First-principles data

According to HSE06 hybrid DFT, Mg3PdGa2Al3 in P-62m (remark: doubtful: it includes the strain energy of another functional's geometry) has a formation energy of -0.36 eV/atom.